When LiGeBr3 (P1) is calculated with r2SCAN+rVV10, the magnetic moment per atom is 0.00 μB per atom.
When La2RuCu (Fm-3m) is calculated with PBEsol, the magnetic moment per atom is 0.00 μB per atom.
We ran r2SCAN on SbP (Fm-3m) and found that its magnetic moment per atom is 0.00 μB per atom.
We ran r2SCAN on ordered LiMgHg0.5Cd2.5 (P4mm) and found that its magnetic moment per atom is 0.00 μB per atom.
When NaMg2Se2Cl (Cmc2_1) is calculated with r2SCAN, the magnetic moment per atom is 0.00 μB per atom.
When NaAlSe2 (I4/mcm) is calculated with HSE06, the magnetic moment per atom is 0.00 μB per atom.
When yttrium niobium vanadium oxide (Y4Nb3VO16) (P-4) is calculated with r2SCAN+rVV10, the magnetic moment per atom is 0.00 μB per atom.
We ran PBEsol on magnesium iridium hydride (Mg3Ir2H7) (C2/m) and found that its magnetic moment per atom is 0.00 μB per atom.
When potassium copper sulfide (KCu2S4) (P-4m2) is calculated with r2SCAN, the magnetic moment per atom is 0.00 μB per atom.
We ran r2SCAN on intermetallic LuAgBi2 (P4/nmm) and found that its magnetic moment per atom is 0.00 μB per atom.
When silicon diselenide (SiSe2) (I-42d) is calculated with r2SCAN, the magnetic moment per atom is 0.00 μB per atom.
We ran r2SCAN on sodium nickel arsenide (NaNiAs) (P4/nmm) and found that its magnetic moment per atom is 0.00 μB per atom.
We ran r2SCAN on intermetallic YAgSn (P6_3mc) and found that its magnetic moment per atom is 0.00 μB per atom.
When molybdenum aluminum boride (Mo2AlB2) (P4/mbm) is calculated with r2SCAN, the magnetic moment per atom is 0.00 μB per atom.
We ran r2SCAN+rVV10 on Cu2SiTe2S (Cc) and found that its magnetic moment per atom is 0.00 μB per atom.
We ran r2SCAN+rVV10 on silver orthophosphate (Ag3PO4) (Pmn2_1) and found that its magnetic moment per atom is 0.00 μB per atom.